DFT results

Compound, Space group, Functional, "Mixing enthalpy (reference states: Pt and Au, both in space group Fm-3m) [meV per atom]"
intermetallic PtAu, P4/mmm, r²SCAN, 75.63